Computed values

According to r2SCAN+rVV10//rev-vdW-DF2, the reaction Ni(tmeda)Cl2* → NiCl2* + tmeda* on Al/Ni-terminated NiAl(110) precovered with 5.5 C2H5 per nm² (1.64 nm² cell, tmeda: tetramethylethylenediamine) (remark: the same calculation in rev-vdW-DF2 missed its lab check on clean surfaces' barriers; the layer has a lower arrangement that the search missed; the search may have missed a lower arrangement of the layer; any barrier to entering the layer is left out; DFT didn't follow the whole path; may be bound too weakly, as this method favours another spin) has a transition-state energy referenced to the vapour-phase reactant of 0.02 eV.

According to rev-vdW-DF2, Al(N(CH₃)₂)3* → Al(N(CH₃)₂)2* + N(CH₃)₂* on the Al-terminated (100) surface of RuAl with 16.1 O/nm² preadsorbed (in-plane cell area 1.61 nm²) (remark: this method missed its lab check on clean surfaces' barriers; the surface itself rearranges; counts from the reactant's rearranged layer; the top may be too high, as its layer is in a higher form than the reactant's; may include a further rebuilding of the surface; any barrier to entering the layer is left out; only an estimate, as no saddle converged) has a transition-state energy referenced to the vapour-phase reactant of -1.70 eV.

At the r2SCAN+rVV10//rev-vdW-DF2 level, the loss of one H atom from adsorbed Mo(CH₂CHCH₂)₄ to the Mo(110) surface, leaving Mo(CH₂CHCH₂)₃(CH₂CHCH)* and H*, at a hydrogen precoverage of 11.4 atoms per nm² (in-plane cell area 1.75 nm²) (remark: the same calculation in rev-vdW-DF2 missed its lab check on clean surfaces' barriers; any barrier to entering the layer is left out) shows a transition-state energy referenced to the vapour-phase reactant of -1.67 eV.

At the optB88-vdW//rev-vdW-DF2 level, the reaction N2H4* → 2 NH2* on Ru(0001) precovered with 1.9 chd per nm² (1.59 nm² cell, chd: 1,3-cyclohexadiene) (remark: the same calculation in rev-vdW-DF2 missed its lab check on clean surfaces' barriers; any barrier to entering the layer is left out) shows a transition-state energy referenced to the vapour-phase reactant of -1.08 eV.

At the RPBE//rev-vdW-DF2 level, the reaction Zr(CH3O)(MeCp)2(CH3)* → Zr(cyclo[C(CH2)CHCHCHCH])(CH3O)(MeCp)(CH3)* + H* on Al-terminated D023-ZrAl3(110) shows a transition-state energy referenced to the vapour-phase reactant of 1.97 eV.

According to RPBE//rev-vdW-DF2, the reaction Co(iPr-dad)2* → Co(CH3CH(CH3)NCHCNCH(CH3)CH3)(iPr-dad)* + H* on Si-terminated CoSi2(111) precovered with 2.0 N(CH3)2 per nm² (1.49 nm² cell, iPr-dad: 1,4-diisopropyl-1,4-diazabutadiene) (remark: the barrier may be too high, as the path starts above the reactants' lowest state; any barrier to entering the layer is left out) has a transition-state energy referenced to the vapour-phase reactant of 2.49 eV.

According to r2SCAN+rVV10//rev-vdW-DF2, the surface reaction TiI₄* → TiI₃* + I* on aluminum-terminated Al₃Ti(110) precovered with 3.6 CH₃CH(CH₂)CH₃/nm² (in-plane cell area 1.4 nm²) (remark: the same calculation in rev-vdW-DF2 missed its lab check on clean surfaces' barriers; any barrier to entering the layer is left out) has a transition-state energy referenced to the vapour-phase reactant of -0.12 eV.

According to r2SCAN+rVV10//rev-vdW-DF2, Ir(CH₂CHCH₂)₃* → Ir(CH₂CHCH₂)₂(CH₂CCH₂)* + H* on Ir(111) precovered with 5.6 CO/nm² (in-plane cell area 1.61 nm²) (remark: the same calculation in rev-vdW-DF2 missed its lab check on clean surfaces' barriers; the barrier may be too low, as DFT didn't follow the whole path; any barrier to entering the layer is left out) has a transition-state energy referenced to the vapour-phase reactant of -1.04 eV.

According to rev-vdW-DF2, the reaction Rh(acac)(CO)2* → Rh(CH3C(O)CHC(CH2)O)(CO)2* + H* on Rh(111) precovered with 11.4 Al per nm² (1.57 nm² cell, acac: acetylacetonate) (remark: this method missed its lab check on clean surfaces' barriers; the layer has a lower arrangement that the search missed; the surface itself rearranges; the search may have missed a lower arrangement of the layer; further bonds break past the saddle) has a transition-state energy referenced to the vapour-phase reactant of -2.87 eV.

According to optB88-vdW//rev-vdW-DF2, the reaction SiHCl3* → SiCl3* + H* on Si-terminated IrSi(011) (axes b < a < c) precovered with 5.1 F per nm² (1.57 nm² cell) (remark: the same calculation in rev-vdW-DF2 missed its lab check on clean surfaces' barriers; any barrier to entering the layer is left out) has a transition-state energy referenced to the vapour-phase reactant of -0.20 eV.

According to RPBE//rev-vdW-DF2, the reaction TiI4* → TiI3* + I* on Al-terminated γ-TiAl(110) precovered with 8.8 CH3 per nm² (in-plane cell area 1.37 nm²) (remark: the layer has a lower arrangement that the search missed; the surface itself rearranges; may include the slab's own magnetism; counts from the reactant's rearranged layer; the search may have missed a lower arrangement of the layer; may include a further rebuilding of the surface; the layer is metastable; any barrier to entering the layer is left out; DFT didn't follow the whole path) has a transition-state energy referenced to the vapour-phase reactant of 1.03 eV.

According to r2SCAN+rVV10//rev-vdW-DF2, the decomposition of SiH₂I₂* to SiH₂I* + I* on the Co/Si termination of CoSi(100) in the presence of preadsorbed cobalt (20.5 atoms/nm²) (in-plane cell area 1.17 nm²) (remark: the same calculation in rev-vdW-DF2 missed its lab check on clean surfaces' barriers; the energy of spin polarization is rev-vdW-DF2's; the slab's lower magnetic state isn't used; further bonds break past the saddle) has a transition-state energy referenced to the vapour-phase reactant of -1.72 eV.